DFT results

## Ag3 Br3 Fr2 I2 [C2/m]
optB86b-vdW results
remark: doubtful
hole effective mass mh* harmonically averaged over directions: 1.833 m_e

## Se3 Ta1 Te1 W1 [P3m1], +3% biaxial strain in the (0001) plane
rVV10 results
V/N: 24.5 Å^3/atom